Compound & Symmetry & Functional & Density of states within about 0.4 eV of the Fermi level [states/eV per atom] \\
\hline
Ti2S2TeSe & Pmc21 & r2SCAN+D3(BJ) & 0.333 \\